DFT results

- EtCp overlayer on the (211) face of iridium, A = 1.09 nm²: r2SCAN+rVV10//rev-vdW-DF2 (remark: not checked against measurements; a forced packing, past saturation) mean formation energy per adsorbate (3.7 per nm², against CH4(g) and H2(g)) 5.97 eV
- water-solvated [Sb(C2H3O2)(OH)2(H2O)] complex, seesaw, singlet, ligand bound by 1 carboxyl O; ligand, in any protonation state: acetate: ωB97M-V/SMD//B3LYP-D4 with no outer waters intrinsic atomic orbital charge on Sb 1.62 e, intrinsic atomic orbital charge on the acetate ligand -0.64 e, mean intrinsic atomic orbital charge per hydroxide ligand -0.54 e, intrinsic atomic orbital charge on the water ligand 0.09 e, intrinsic atomic orbital charge on the most positive H 0.425 e
- Al-doped, O-deficient tetragonal Hf0.5Zr0.5O2 (P42/nmc) with Al on 6.25% of cation sites and compensating vacancies on 1.56% of O sites, coherent with the (111) plane of the polar phase at +3% biaxial strain, in its own most stable orientation, one SQS supercell (Hf15Zr15Al2O63): r2SCAN+rVV10 (remark: the tetragonal cell is distorted, and is tetragonal only on average) effective coordination number of Al 4.5, mean bond length of Al 1.862 Å, effective coordination number of Hf 5.9, mean bond length of Hf 2.098 Å, effective coordination number of Zr 6.7, mean bond length of Zr 2.159 Å
- 4H-SiC, Co interstitial defect, total spin moment of 1 μB in the 0 charge state and 0 μB in the -1 charge state: HISS (remark: one charge is never the lowest (negative U)) mass-weighted displacement ΔQ between the charge states (0/-1) 0.81 amu^½ Å, largest displacement of an atom between the charge states (0/-1) 0.05 Å
- OH/MoSi2(10-11) (hexagonal phase, Si termination): RPBE//rev-vdW-DF2 (remark: the same calculation in rev-vdW-DF2 missed its lab check) formation energy (against H2O(g) and H2(g)) -0.69 eV
- bare rutile TiO2(110), ordered monolayer of the phosphonic acid C12H27O3P (R-PO(OH)2 → RPO3H* + H*, R = dodecyl, H* on a surface anion), surface density 5.23 molecules per nm², 2 in each cell: r2SCAN+rVV10 on rev-vdW-DF2 geometries (remark: not checked against measurements; sensitive to the slab's thickness; not every molecule is bonded to the surface; protons moved, so the layer isn't quite the equation's product) reaction energy per molecule (from the uncoated surface and the gas, negative if favourable) -3.00 eV
- wurtzite Al0.75Sc0.25N with O on 6.25% of the anion sites and compensating vacancies on 2.08% of the cation sites, (0001) film at -2% biaxial strain, one quasi-random Al35Sc12N45O3 cell, single domain: LDA (remark: not checked against measurements) elastic constant C11 330 GPa, elastic constant C12 167 GPa, elastic constant C13 131 GPa, elastic constant C33 286 GPa, elastic constant C44 84 GPa
- Li4Ba3Sb4 (space group Immm), r2SCAN structure, axes a < b < c: r2SCAN with spin–orbit coupling + Boltzmann transport with a constant mean free path (remark: the same calculation in r2SCAN missed its lab check; without dispersion, so weakly bound layers or chains may lie too far apart; its Fermi surface is small, so slight doping could change this greatly; it has a gap, or nearly one, in some functional, so may be no metal; a component's sign depends on the scattering that is assumed; so anisotropic that a polycrystal's value can lie far from the mean) ordinary weak-field Hall coefficient at 295 K (negative if electron-like) (field along a) 225 ×10⁻¹⁰ m³/C, ordinary weak-field Hall coefficient at 295 K (negative if electron-like) (field along b) 969 ×10⁻¹⁰ m³/C, ordinary weak-field Hall coefficient at 295 K (negative if electron-like) (field along c) 12.8 ×10⁻¹⁰ m³/C, ordinary weak-field Hall coefficient at 295 K (negative if electron-like) (averaged over directions) 402 ×10⁻¹⁰ m³/C
- Bi_Sn in free-standing monolayer 1T-SnSe2: rev-vdW-DF2 (remark: a lower bound, as the guest's own compounds aren't counted; not checked against measurements) formation energy when neutral (Sn-rich, with Bi from solid Bi) 0.88 eV, formation energy when neutral (Se-rich, with Bi from solid Bi) 0.07 eV
- amorphous In-Ga-Zn-O (In:Ga:Zn = 5:1:6), O atom (bonded to 3 In and 1 Zn; 3.56 Å from the defect) at interstitial H (charge -1; as a hydroxyl; nearest metals In at 2.6 Å, In at 2.7 Å, In at 2.7 Å, Zn at 2.8 Å and Ga at 2.9 Å): HSE06 on r2SCAN geometries (remark: such values missed their lab check; a learned potential made the glass; metals trap two of the electrons, and in HSE06 such forms are almost never as stable as charge +1; includes a lasting rearrangement of the glass) quadrupole coupling C_Q of ¹⁷O 1.93 MHz
- diamond (C), Al substitutional, charge +1, spin 1, about C3v symmetry, nucleus: C with 3 C at 1.51 Å and 1 Al at 1.76 Å, 2.93 Å from the atom with the most spin: HSE06 (remark: probably depends on the cell's size) principal ¹³C hyperfine value (smallest in size) -2.62 MHz, principal ¹³C hyperfine value (middle in size) -2.62 MHz, principal ¹³C hyperfine value (largest in size) -3.53 MHz, core-polarization part of the isotropic ¹³C hyperfine coupling -0.61 MHz
- Ge dangling bond (backed by two Si and one Ge) with added H near the interface of SiO2 on relaxed Si0.25Ge0.75(001), distance from interface 1 into the Si0.25Ge0.75: 0.9 Å: r2SCAN (remark: one site in one model; a lower structure may be missing; the same calculation in HSE06 missed its lab check) binding energy (positive if bound) relative to a free H atom (charge 0 before and after) 3.29 eV, binding energy (positive if bound) relative to a free H atom (Fermi level at the VBM of Si0.25Ge0.75) 3.29 eV, binding energy (positive if bound) relative to a free H atom (Fermi level at mid-gap of Si0.25Ge0.75) 3.07 eV, binding energy (positive if bound) relative to a free H atom (Fermi level at the CBM of Si0.25Ge0.75) 2.83 eV